DFT results

With r²SCAN, we obtain for 4H-SiC (P63mc) doped with 7.6×10²⁰ cm⁻³ N (1.56% of the C sublattice) (periodic array of neutral dopants, site beside 4 Si (quasi-cubic), at the undoped r2SCAN lattice, site symmetry 3m) (remark: not checked against measurements; another form is close in energy, and other methods may prefer it) a lattice strain along c if the cell were freed of -0.032 %, a lattice strain perpendicular to c if the cell were freed of -0.061 %, a linear lattice strain per dopant density of -0.68 Å³ and a calculated change in the band gap from the dopants' lattice strain alone of -0.002 eV.
With r²SCAN+rVV10, we obtain for rutile-phase TiO2 ((110) film clamped to the lattice of SnO2, space group Ima2, the ideal rutile cell's axes a ≤ b) (remark: this method missed its lab check; the cell is polar, so this may be a frozen ferroelectric's response; r2SCAN+rVV10 missed a lab check of how strain shifts anatase's soft mode; undoped rutile TiO2 comes out much too soft) a soft-mode frequency along a of 140 cm-1, a soft-mode frequency along b of 140 cm-1, a soft-mode frequency along c of 68 cm-1, a soft-mode share of the ionic permittivity along a of 0.69, a soft-mode share of the ionic permittivity along b of 0.69 and a soft-mode share of the ionic permittivity along c of 0.49.
Calculations on Ta_ad on Si/Ta-terminated Ta2Si(101) (CuAl2 prototype) (ideal cut, lowest-energy termination) with PBEsol + transition-state theory with r²SCAN vibrations (remark: the same calculation in r2SCAN missed its lab check on pure metals' adatoms; its lowest form is Ta on Si's site plus Si adatom; a lower path may exist; this ideal face wouldn't be stable in equilibrium) yield a log10 of the defect's own diffusion coefficient in cm²/s at 300 °C (across [-1-11]) of -24.7, a log10 of the surface mass-transport diffusivity δD in cm³/s at 100 °C (across [-1-11], stoichiometric crystal) of -50.4, a log10 of the surface mass-transport diffusivity δD in cm³/s at 300 °C (across [-1-11], stoichiometric crystal) of -36.6 and a log10 of the surface mass-transport diffusivity δD in cm³/s at 400 °C (across [-1-11], stoichiometric crystal) of -32.7.
Calculations on Na on Ta's site in amorphous Ta50C25N25 (mean over sites) with r²SCAN (remark: not checked against measurements; a learned potential made the glass) yield a substitution energy (against bulk Na and bulk Ta) of 2.22 eV.
Calculations on an O atom (bonded to 4 In at 2.19 to 2.26 Å; 5.6 Å into the amorphous In2O3 from the interface) in a stack of a-HfO2-coated a-In2O3 with PBEsol ΔSCF on HSE06 geometries (remark: atoms' shifts narrowly missed their lab check; one small model of the interface) yield a core-level O 1s binding-energy shift (relative to the mean line inside the amorphous In2O3) of -0.39 eV, an initial-state part of the O 1s shift (relative to the mean line inside the amorphous In2O3) of -0.31 eV and a final-state (screening) part of the O 1s shift (relative to the mean line inside the amorphous In2O3) of -0.08 eV.
Calculations on a free-standing [110] NW (diameter 0.95 nm) of WSi2 [I4/mmm, no. 139] (24 atoms per repeat, as W8Si16, 300 K, current along the wire) with RPBE on rescaled r²SCAN geometries (remark: not checked against measurements; partly reconstructed from the ideal cut) yield a ballistic conductance of 2.49 G₀, a ballistic conductance per cross-sectional area of 0.267 ×10¹⁵ S/m², a ratio to the bulk's ballistic conductance per area of 2.01 and a ratio to the bulk's conductivity (at the same constant relaxation time) of 1.08.
Calculations on a surface O atom (bonded to 2 Al, and to Hf of the adsorbate; accepting an H bond from O; level with the adsorbate-free surface's top heavy atom) beside the adsorbed product of the step O-H* + Hf(OtBu)4 → O-Hf(OtBu)3* + tBuOH on hydroxylated α-Al2O3(0001) surface with 15.3 bridging OH groups per nm² (coverage 0.73 per nm²) with HSE06 ΔSCF on r²SCAN+rVV10 geometries (remark: its lab check passed, but had no case like this; the product may have lower forms) yield a core-level O 1s binding energy (from the vacuum level of the adsorbate-free surface, calibrated to one measured line) of 533.51 eV and a core-level O 1s binding-energy shift (relative to the substrate's own line) of -0.65 eV.
With RPBE//rev-vdW-DF2, we obtain for the reaction Al(CH3)3* → Al(CH3)2* + CH3* on Al/Ni-terminated NiAl(110) precovered with 3.2 CH2CHCH2 per nm² (0.94 nm² cell) (remark: the saddle has no imaginary mode on a rigid slab; it binds differently on the clean surface) an energy of the transition state less that on the clean surface, both relative to the gas of 1.21 eV.